Simulation summary

rhombohedral ScInGa2O6 in R3, rhombohedral, neutral gallium-site vacancy (site 1 of 2), cell size N_atoms = 40
functional: PBEsol
net spin magnetic moment per cell: 2.999 μB
maximum local spin moment: 0.339 μB

rhombohedral BaSrCa2N2Cl2 in R3m, rhombohedral, selenium incorporated on the chlorine sublattice (next to 3 Ca and 3 Sr), substitution level 1/8
functional: PBE
net spin magnetic moment per cell: 1 μB
maximum local spin moment: 0.267 μB